Computed values

Q: What does vdW-DF3-opt2 give for ordered Si0.5Ge0.5S (space group Cm) (remark: doubtful: it includes the strain energy of another functional's geometry)?
A: The mixing energy relative to SiS and GeS in the Cmc21 structure is 13.78 meV atom⁻¹.